orthorhombic TiYNO2 (I212121) | DFT (PBEsol) | hole eff. mass (directional harmonic avg.): 0.853 m_e | Voigt–Reuss–Hill shear modulus: 99.40 GPa | Hill-averaged Young's modulus: 256.0 GPa | Voigt-Reuss-Hill Poisson ratio ν_VRH: 0.288 | longitudinal wave velocity of the polycrystalline aggregate: 7.888 km s⁻¹
GaAl4SbAs4 (Imm2) | DFT (PBEsol) | hole eff. mass (directional harmonic avg.): 0.299 m_e
tetragonal InLaOSe2 (P4/nmm) | DFT (PBEsol) | hole eff. mass (directional harmonic avg.): 0.471 m_e
α-V2Zn2O7 (C2/c) | DFT (PBEsol) (remark: doubtful) | hole eff. mass (directional harmonic avg.): 2.049 m_e
NaAuO2 (Cmcm) | r2SCAN meta-GGA | hole eff. mass (directional harmonic avg.): 2.000 m_e
monoclinic ordered Hg0.25Zn0.75S0.25Se0.75 (Cm), (001) plane strained biaxially by +2.4% | DFT (PBEsol) | hole eff. mass (directional harmonic avg.): 0.159 m_e | strain-induced change in total energy: 6.677 meV atom⁻¹ | average of the two in-plane principal stresses (tension taken as positive): 1.968 GPa
MgCd2Cl6 (C2/m), on the lattice of MgZn2Cl6 | rVV10 (remark: doubtful) | hole eff. mass (directional harmonic avg.): 3.072 m_e
hexagonal potassium barium antimonide KBaSb (P-62m) | MS2 | hole eff. mass (directional harmonic avg.): 0.301 m_e
orthorhombic ordered Mg0.5Zn0.5SnAs2 (Aem2) | mBJ | hole eff. mass (directional harmonic avg.): 0.568 m_e
monoclinic ordered Cd0.6Mg0.4Se0.6Te0.2S0.2 (Cm) | DFT (PBEsol) | hole eff. mass (directional harmonic avg.): 0.486 m_e
triclinic ScPS4 (P-1), (001) plane strained biaxially by -2.25% | rMS-RPBEl (remark: doubtful) | hole eff. mass (directional harmonic avg.): 1.211 m_e
cubic platinum nitride PtN2 (Pa-3), (001) plane strained biaxially by +0.8% | HISS (remark: doubtful) | hole eff. mass (directional harmonic avg.): 0.291 m_e
monoclinic C2As2F12N2Te4 (P21/c), pressurized to 1 GPa | DFT-LDA (remark: doubtful) | hole eff. mass (directional harmonic avg.): 3.171 m_e
CF2OS (P21/c) | rVV10 (remark: doubtful) | hole eff. mass (directional harmonic avg.): 3.024 m_e
tetragonal LaVO4 (I41/amd), +1% uniaxial strain along [100] | DFT (PBEsol) (remark: doubtful) | hole eff. mass (directional harmonic avg.): 1.485 m_e
GaAlBAs3 (Cm) | DFT (PBEsol) | hole eff. mass (directional harmonic avg.): 0.172 m_e | Voigt–Reuss–Hill shear modulus: 54.58 GPa | Hill-averaged Young's modulus: 135.1 GPa | Voigt-Reuss-Hill Poisson ratio ν_VRH: 0.238 | HV (empirical estimate): 8.242 GPa
orthorhombic Cu2SiSe2S (Cmc21) | r2SCAN+rVV10 | hole eff. mass (directional harmonic avg.): 0.670 m_e
monoclinic barium tin telluride Ba2SnTe3 (C2/c) | DFT (PBEsol) (remark: doubtful) | hole eff. mass (directional harmonic avg.): 1.236 m_e
trigonal ordered Mg0.5Cd0.25Zn0.25S (P3m1), ε_biax = +2.4% in the (0001) plane, all other strains zero | DFT-LDA | hole eff. mass (directional harmonic avg.): 0.629 m_e
PbB2S4 (I422), on the lattice of PbB2Se4 | DFT (PBEsol) | hole eff. mass (directional harmonic avg.): 0.529 m_e | elastic modulus C11: 38.15 GPa | elastic modulus C12: 19.10 GPa | elastic modulus C13: 0.60 GPa | elastic modulus C33: 151.4 GPa
triclinic C10H14O4Pt (P-1), (001) plane strained biaxially by -0.5% | HSE06 hybrid DFT (remark: doubtful) | hole eff. mass (directional harmonic avg.): 1.862 m_e
hexagonal lithium niobium vanadium sulfide Li2NbVS4 (P-6m2) | DFT-LDA | hole eff. mass (directional harmonic avg.): 0.811 m_e | Voigt–Reuss–Hill shear modulus: 67.03 GPa | Hill-averaged Young's modulus: 162.6 GPa | elastic modulus C11: 213.1 GPa | elastic modulus C12: 56.03 GPa
rhombohedral SnCdO3, -2.4% axial strain in the [1-100] direction | DFT (PBEsol) (remark: doubtful) | hole eff. mass (directional harmonic avg.): 2.519 m_e
monoclinic ordered Bi2S0.5Se0.5Te2 (Cm) | r2SCAN+D3(BJ) | hole eff. mass (directional harmonic avg.): 0.285 m_e